gas-phase dissociative electron attachment e⁻ + ZnHPh → ZnH⁻ + Ph; CCSD(T)//ωB97X-D3(BJ) (remark: not checked against measurements); E_th (thermochemical, 0 K) 2.91 eV
SiBr₂I surface species on tetragonal MoSi₂(110) with Mo and Si in the outermost layer; optB88-vdW//rev-vdW-DF2 (remark: the same calculation in rev-vdW-DF2 missed its lab check); formation energy (gas-phase reference states: HBr, SiH₄, HI, H₂) -4.75 eV
wurtzite AlN alloyed with Y at 8.33% of the cation sites, (0001) film, +3% biaxial strain, one Al₄₄Y₄N₄₈ SQS, lowest-barrier unconstrained switching path found, 48 f.u.; r2SCAN (remark: not checked against measurements); ferroelectric switching energy barrier 59.7 meV per formula unit
Rh_i in amorphous As₂Se₃, in the -1 charge state, mean over the most stable site of each cell; r2SCAN (remark: a learned potential made the glass; the guest binds to a flaw of the glass in some cells); Q_B(Rh) 0.21 e; net magnetic moment (spin) 0.0 μB
SiCl₃OH adsorbate on a tetragonal WSi₂(112) slab with Si termination and a pre-existing O adlayer of 12.9 atoms nm⁻², surface cell area 1.24 nm²; rev-vdW-DF2 (remark: the surface itself rearranges; it may split as it lands; may include a further rebuilding of the surface); minimum adsorbate–surface O–Si distance 1.88 angstrom; O-H bond length of the adsorbed species 1.03 angstrom; O-Si bond length of the adsorbed species 1.70 angstrom; longest Si-Cl bond length in the adsorbate 2.03 angstrom
alpha-quartz silica, defect pair of a substitutional hafnium impurity at the silicon site and a substitutional phosphorus impurity at the silicon site, q = 0, S = 1/2, approximately C1 symmetry; HSE06 (remark: this charge is never the stable one); total spin-up minus spin-down population of the Hf atoms 0.00 electrons; total spin-up minus spin-down population of the O atoms 0.42 electrons; total spin-up minus spin-down population of the P atoms 0.55 electrons; total spin-up minus spin-down population of the Si atoms 0.03 electrons
In at the Σ11 (332)[11̄0] symmetric tilt grain boundary of fcc Cu, one impurity atom per 1.20 nm²; r2SCAN (remark: this method missed its lab check); segregation energy at the most stable site, relative to a substitutional site in bulk Cu (negative = favorable segregation) -0.67 eV
In-Ga-O in the amorphous phase (In:Ga at. ratio 1:1), O atom (bonded to 3 In and 1 Ga; 3.11 Å from the defect) at an O vacancy with one H 2.1 Å away (charge -1; as H on metal; the missing O was bonded to 1 In and 2 Ga; the metals nearest to the vacant site are Ga at 1.4 Å, In at 1.7 Å, Ga at 2.5 Å, Ga at 3.4 Å and Ga at 3.4 Å); LAK on r2SCAN geometries (remark: such values missed their lab check; a learned potential made the glass; the structure isn't a minimum in HSE06; metals trap two of the electrons, and in HSE06 such forms are almost never as stable as charge +1; the sign means little, as η is near 1); ¹⁷O C_Q -1.26 MHz
capacitor stack at 0 V (film: wurtzite Al₀.₆₇Sc₀.₃₃N (0001), both electrodes: Ru (0001)), 8 cation planes thick, ordered alloy with zigzag chains of the rarer cation, hcp Ru strained to fit the film, abrupt single-domain model, with 2/3 N added for each outermost cation at its top interface, at the bottom electrode; r2SCAN+rVV10 (remark: this method missed its lab check; includes any change in the interface's bonding); switching-induced shift of the electron injection barrier (P away from minus toward the electrode) -0.18 eV; effective screening length of the metal–ferroelectric interface -0.008 angstrom
monoclinic hafnia, defect pair of a substitutional niobium impurity at the hafnium site and an oxygen vacancy defect, charge +1, on the O site with 4 Hf at 2.14 to 2.25 Å, atom: Nb with 6 O at 1.93 to 2.25 Å, part of the defect; HSE06 ΔSCF on r2SCAN geometries (remark: such values missed their lab check, which had only other elements); ΔE_B(Nb 3d) relative to Nb_Hf (q = +1) -1.87 eV
amorphous In-Ga-Zn oxide (In:Ga:Zn = 1:1:2), Ga atom (bonded to 4 O; 3.06 Å from the defect) at interstitial H (charge +1; as a hydroxyl; nearest metals Ga at 2.5 Å, In at 2.7 Å, Zn at 2.7 Å, Zn at 2.7 Å and Zn at 2.9 Å); r2SCAN (remark: not checked against measurements; a learned potential made the glass; without the cell's charged background, about 0.2 eV higher per unit of positive charge; with the core hole its sign may differ); Ga 1s binding energy shift without final-state effects, relative to the Ga average in the defect-free film 0.02 eV; change in the atom's initial-state Ga 1s binding energy on introducing the defect 0.04 eV
H loss from cyclic CH₂CH₂CH₂CH₂CH* to cyclic CH₂CH₂CH₂CHCH* and adsorbed H on Al-terminated Ni₂Al₃(101̄1); harmonic transition-state theory on r2SCAN+rVV10//rev-vdW-DF2 (remark: the same calculation in rev-vdW-DF2 missed its lab check on barriers); lg(k_fwd/s⁻¹) at 200 °C 1.8; lg(k_fwd/s⁻¹) at 300 °C 3.8; lg(k_fwd/s⁻¹) at 400 °C 5.2; log10(k_rev/s⁻¹) at 300 °C, per site at unit coverages 1.0
GaMe3 adsorbed on β-Si3N4(0001) with 6.0 Cl and 6.0 NH per nm², coverage 0.67 per nm², reacted: split into GaC2H6Cl (with Cl from the surface, unbound) and CH3 (on Si), 1 Ga-C bond opened; RPBE-D3//r2SCAN+rVV10 (remark: not checked against measurements; other products may be lower); E_ads for reactive adsorption from the gas phase (negative if exothermic) -0.96 eV
4H-silicon carbide [P6₃mc], defect pair of a substitutional magnesium impurity at the silicon site and a substitutional magnesium impurity at the silicon site, hexagonal and quasi-cubic Si sites, net spin 3 μB at charge -1 and 2 μB at charge -2, metastable configuration at charge -2; HISS (remark: the spin is unsure; the pair isn't bound at some charges; this method missed its lab check); (1-/2-) CTL above the VBM 1.36 eV; (1-/2-) CTL below the CBM 2.32 eV
the transition state of the gas-phase ligand exchange Pt(CH3)2(cod) + SiH2Cl2 → PtH(CH3)(cod) + SiHCl2CH3, singlet path, step 2 of 2; cod: 1,5-cyclooctadiene; ωB97X-D3(BJ); imaginary frequency magnitude 124 cm-1; Pt···Si separation in the additional bonding contact between the reactants 2.32 angstrom; MBO(Pt–Si) for the additional bond between reactants 1 and 2 0.69; sum of Hirshfeld charges on the atoms of the first reactant 0.25 e
thermal NiCl₂–SiH₃Cl ALD of NiSi onto a NiSi(010) slab terminated by both Ni and Si (axes b < a < c), doses: 10 Pa for 2 s then 100 Pa for 10 s, with 5 s purges; a mean-field microkinetic model on optB88-vdW//rev-vdW-DF2 (worse than guessing on published processes) (remark: this model missed its lab check; growth may be false or begin too cold, as the functionals may put it too far downhill; growth from the precursor alone may be false; some by-products' volatility is assumed; saturation is unsure, as dense layers rebuild the surface; self-limited growth, off the film's composition; the amount may depend on the film's assumed reach); net Ni GPC at 100 °C 24 atoms/nm²; net Si GPC at 100 °C 48 atoms/nm²; net Ni GPC at 200 °C 26 atoms/nm²; net Si GPC at 200 °C 52 atoms/nm²